DFT results

With Stillinger-Weber (force field), we obtain for Zn3SSe2 (space group I-4m2) (-3% uniaxial strain along [001]) a volume of 22 Å³ per atom.
Calculations on In3N2Sb (space group I-4m2, #119) with MACE-MPA-0 (machine-learned potential) yield a bulk modulus of 67 GPa.
With PW91, we obtain for K4PI (space group R-3m, #166) (remark: doubtful: so small a gap may close between the k-points) a computed band gap of 0.1 eV.
Calculations on InAuO (space group P-42m, #111) with r²SCAN yield a lowest optical phonon at the zone centre (negative if imaginary) of -63.64 cm⁻¹.